DFT results

(C6H4S4)(C6O2I4) (P-1) by r2SCAN+rVV10 → n(C 2p) per atom summed over filled states 2.5, carbon 2p band centre (filled states only, valence band top at zero) -6.16 eV, n(H 1s) per atom summed over filled states 0.6, hydrogen 1s band centre (filled states only, valence band top at zero) -8.02 eV, n(O 2p) per atom summed over filled states 4.6, oxygen 2p band centre (filled states only, valence band top at zero) -4.30 eV
NH4Zn(NH3)PO4 (P2_1/c) by r2SCAN+rVV10 → n(Zn 3d) per atom summed over filled states 9.9, zinc 3d band centre (filled states only, valence band top at zero) -3.83 eV, n(P 3p) per atom summed over filled states 1.1, phosphorus 3p band centre (filled states only, valence band top at zero) -4.65 eV, n(O 2p) per atom summed over filled states 5.1, oxygen 2p band centre (filled states only, valence band top at zero) -2.47 eV
Zr2Ir3Ge (R-3m) by r²SCAN → n(Ge 4p) per atom summed over filled states 2.9, DOS-weighted average of E − EF over occupied Ge 4p states -4.83 eV
Sn4AsSe6 (Cc) by r2SCAN+rVV10 → n(Se 4p) per atom summed over filled states 4.4, DOS-weighted average of E − EF over occupied Se 4p states -2.92 eV
Cs2NpPuSe4 (P2/m) by r2SCAN+rVV10 → n(Pu 5f) per atom summed over filled states 5.3, plutonium 5f band centre (filled states only, valence band top at zero) -1.05 eV, n(Se 4p) per atom summed over filled states 4.7, selenium 4p band centre (filled states only, valence band top at zero) -2.80 eV
CeAuSiH (P-3m1) by r²SCAN → n(Si 3p) per atom summed over filled states 3.0, DOS-weighted average of E − EF over occupied Si 3p states -3.59 eV, n(H 1s) per atom summed over filled states 1.0, DOS-weighted average of E − EF over occupied H 1s states -6.22 eV
Tl2CdNiF6 (Fm-3m) by r2SCAN+U → n(Tl 6s) per atom summed over filled states 1.9, thallium 6s band centre (filled states only, valence band top at zero) -2.00 eV, n(Tl 6p) per atom summed over filled states 0.5, thallium 6p band centre (filled states only, valence band top at zero) -3.08 eV, n(Cd 4d) per atom summed over filled states 9.9, cadmium 4d band centre (filled states only, valence band top at zero) -5.92 eV
Rb6AuBr2Cl3 (C2/m) by r2SCAN+rVV10 → n(Cl 3p) per atom summed over filled states 5.8, chlorine 3p band centre (filled states only, valence band top at zero) -1.90 eV
Tl2PbV3F12 (C2/m) by r2SCAN+U → n(Pb 6p) per atom summed over filled states 0.6, DOS-weighted average of E − EF over occupied Pb 6p states -6.89 eV, n(V 3d) per atom summed over filled states 3.1, DOS-weighted average of E − EF over occupied V 3d states -2.93 eV, n(F 2p) per atom summed over filled states 5.6, DOS-weighted average of E − EF over occupied F 2p states -6.41 eV
NbV2Fe3 (P4/mmm) by r²SCAN → n(Nb 4d) per atom summed over filled states 4.4, DOS-weighted average of E − EF over occupied Nb 4d states -2.40 eV, n(V 3d) per atom summed over filled states 3.9, DOS-weighted average of E − EF over occupied V 3d states -2.41 eV, n(Fe 3d) per atom summed over filled states 6.7, DOS-weighted average of E − EF over occupied Fe 3d states -2.76 eV
K2Cu3P4O12F4 (P2_1/c) by r2SCAN+U → n(K 3p) per atom summed over filled states 6.0, potassium 3p band centre (filled states only, valence band top at zero) -11.02 eV, n(Cu 3d) per atom summed over filled states 9.2, copper 3d band centre (filled states only, valence band top at zero) -3.25 eV, n(P 3p) per atom summed over filled states 1.0, phosphorus 3p band centre (filled states only, valence band top at zero) -5.35 eV
NbNi2B2 (I4/mmm) by r²SCAN → n(Nb 4d) per atom summed over filled states 4.1, DOS-weighted average of E − EF over occupied Nb 4d states -3.47 eV, n(Ni 3d) per atom summed over filled states 8.7, DOS-weighted average of E − EF over occupied Ni 3d states -2.87 eV, n(B 2p) per atom summed over filled states 2.7, DOS-weighted average of E − EF over occupied B 2p states -4.53 eV
MnAu3Zn2 (P4/mmm) by r²SCAN → n(Mn 3d) per atom summed over filled states 5.5, DOS-weighted average of E − EF over occupied Mn 3d states -3.46 eV, n(Au 5d) per atom summed over filled states 9.8, DOS-weighted average of E − EF over occupied Au 5d states -5.13 eV, n(Zn 3d) per atom summed over filled states 10, DOS-weighted average of E − EF over occupied Zn 3d states -7.90 eV
CuAu2GeSe4 (I-4) by r²SCAN → n(Ge 4p) per atom summed over filled states 2.2, n(Se 4p) per atom summed over filled states 4.5, DOS-weighted average of E − EF over occupied Se 4p states -3.64 eV
PdSb2O4 (P4/ncc) by r²SCAN → n(Pd 4d) per atom summed over filled states 8.6, DOS-weighted average of E − EF over occupied Pd 4d states -3.36 eV, n(Sb 5s) per atom summed over filled states 1.5, DOS-weighted average of E − EF over occupied Sb 5s states -8.17 eV, n(Sb 5p) per atom summed over filled states 1.6, DOS-weighted average of E − EF over occupied Sb 5p states -5.33 eV
Zr8Ga2C3N3 (P-3m1) by r²SCAN → n(C 2p) per atom summed over filled states 3.3, DOS-weighted average of E − EF over occupied C 2p states -2.99 eV, n(N 2p) per atom summed over filled states 4.1, DOS-weighted average of E − EF over occupied N 2p states -5.29 eV
CuSbF5 (C2/c) by r2SCAN+U+rVV10 → n(Cu 3d) per atom summed over filled states 9.1, copper 3d band centre (filled states only, valence band top at zero) -2.89 eV, n(Sb 5s) per atom summed over filled states 1.7, antimony 5s band centre (filled states only, valence band top at zero) -4.96 eV, n(Sb 5p) per atom summed over filled states 1.1, antimony 5p band centre (filled states only, valence band top at zero) -3.85 eV
Ba2AuAs (Fm-3m) by r2SCAN+rVV10 → n(Ba 5p) per atom summed over filled states 6.0, barium 5p band centre (filled states only, valence band top at zero) -13.45 eV, n(Au 5d) per atom summed over filled states 9.9, gold 5d band centre (filled states only, valence band top at zero) -3.83 eV, n(As 4s) per atom summed over filled states 1.8, arsenic 4s band centre (filled states only, valence band top at zero) -9.12 eV
Ag4Au5 (I4/mmm) by r²SCAN → n(Ag 4d) per atom summed over filled states 9.9, DOS-weighted average of E − EF over occupied Ag 4d states -4.63 eV, n(Au 5d) per atom summed over filled states 9.8, DOS-weighted average of E − EF over occupied Au 5d states -4.30 eV
LaMoO4 (I4_1/a) by r2SCAN+U → n(O 2p) per atom summed over filled states 4.8, oxygen 2p band centre (filled states only, valence band top at zero) -4.39 eV
NbNi9Sb2 (P4/mmm) by r²SCAN → n(Nb 4d) per atom summed over filled states 4.3, DOS-weighted average of E − EF over occupied Nb 4d states -3.73 eV, n(Ni 3d) per atom summed over filled states 8.9, DOS-weighted average of E − EF over occupied Ni 3d states -2.24 eV, n(Sb 5s) per atom summed over filled states 1.6, DOS-weighted average of E − EF over occupied Sb 5s states -11.11 eV
FeCo4Al5 (P4/mmm) by r²SCAN → n(Fe 3d) per atom summed over filled states 6.9, DOS-weighted average of E − EF over occupied Fe 3d states -2.18 eV, n(Co 3d) per atom summed over filled states 8.1, DOS-weighted average of E − EF over occupied Co 3d states -2.05 eV, n(Al 3p) per atom summed over filled states 2.3, DOS-weighted average of E − EF over occupied Al 3p states -4.36 eV
Mg4PtAu (P4/mmm) by r²SCAN → n(Pt 5d) per atom summed over filled states 9.6, DOS-weighted average of E − EF over occupied Pt 5d states -3.36 eV, n(Au 5d) per atom summed over filled states 9.9, DOS-weighted average of E − EF over occupied Au 5d states -5.30 eV
ZrCoIrGa (F-43m) by r²SCAN → n(Ga 4s) per atom summed over filled states 1.2, DOS-weighted average of E − EF over occupied Ga 4s states -7.54 eV, n(Ga 4p) per atom summed over filled states 2.5, DOS-weighted average of E − EF over occupied Ga 4p states -3.67 eV